Simulation summary

Within r2SCAN meta-GGA, ZrSc3N4 (space group Pm-3m) is found to have a density of states within about 0.2 eV of the Fermi level of 0.136 states/eV per atom.
Within r²SCAN-L, W2Mo3Ni (space group Pmmm) (remark: doubtful: it includes the strain energy of another functional's geometry) is found to have a formation energy of 0.35 eV/atom.
Within rVV10, C$_{12}$H$_{10}$I$_{2}$ZnN$_{2}$O$_{4}$ (space group P$\bar{1}$) (remark: doubtful: the cell isn't fully relaxed) is found to have a lowest optical phonon at the zone centre (negative if imaginary) of 28.23 cm⁻¹.
Within HSE06 hybrid DFT, Ta$_{2}$NiO$_{6}$ (space group P$\bar{4}$2$_{1}$m) (remark: doubtful: it includes the strain energy of another functional's geometry) is found to have an energy relative to the P42/mnm order of 21.85 meV/atom.